DFT results

V5MnSi2 (P-4m2), neutral V-on-Mn antisite, 32-atom cell, from the pure elements
functional: HSE06
remark: doubtful: it includes the strain energy of another functional's geometry
formation energy: -1.30 eV

Co4PtNi (P6/mmm), neutral Co-on-Pt antisite, 36-atom cell, from the pure elements
functional: PBEsol
formation energy: 0.52 eV

Pd5Au2Cu intermetallic (I4/mmm, No. 139), neutral copper antisite on the gold site, pure-element reservoirs, 32-atom supercell
functional: r²SCAN
formation energy: 0.13 eV

MoS3TeW (R3m, No. 160), neutral sulfur vacancy (site 3 of 3), pure-element reservoirs, 24-atom supercell
functional: r²SCAN
remark: doubtful: it includes the strain energy of another functional's geometry
formation energy: 3.63 eV

As5In8N3 (Pmm2, No. 25), neutral indium vacancy (site 5 of 5), pure-element reservoirs, 32-atom supercell
functional: vdW-DF-cx
remark: doubtful: it includes the strain energy of another functional's geometry
formation energy: 2.27 eV

STe5Zn6 (Pm, No. 6), neutral zinc self-interstitial, pure-element reservoirs, 24-atom supercell
functional: HSE06
remark: doubtful: it includes the strain energy of another functional's geometry
formation energy: 2.68 eV

Ca5AuZn4 intermetallic (P4/mmm, No. 123), neutral zinc vacancy (site 1 of 2), pure-element reservoirs, 40-atom supercell
functional: HSE06
remark: doubtful: it includes the strain energy of another functional's geometry
formation energy: 0.73 eV

CsNbO8P2 (C2/m, No. 12), neutral interstitial copper atom, pure-element reservoirs, 36-atom supercell
functional: r²SCAN
formation energy: 1.63 eV